| Formula | Space group | Functional | Remark | Largest atomic moment [μB] | Magnetisation [T] | Size of the spin polarisation at Fermi level [%] | Lead of parallel spins over the best other order [meV per magnetic atom] |
|---|---|---|---|---|---|---|---|
| intermetallic TiCo4Al3 | I4/mmm, No. 139 | DFT (r2SCAN) | - | 0.85 | 0.00 | 0.00 | -33 |
| CrSe2 | P-3m1 | optB86b-vdW | the magnetic order is undecided | 2.40 | 0.43 | 68 | 0.0 |